Computed values

| Compound | System | Method | Remark | Core-level Cu 2p3/2 binding energy (from the Fermi level, calibrated to one measured line) [eV] | Core-level Cu 2p3/2 binding-energy shift (relative to the substrate's own line) [eV] |
|---|---|---|---|---|---|
| bare Cu(111) | surface Cu atom (bonded to 9 Cu, and to Br and Sn of the adsorbate; level with the adsorbate-free surface's top heavy atom; one of 2 alike) beside reacted SnBr4 (split into Br2Sn (on Cu) and 2 × Br (on Cu)), coverage 1.14 per nm² | PBEsol ΔSCF on r2SCAN+rVV10 geometries | its lab check passed, but had no case like this; other products may be lower | 932.78 | -0.03 |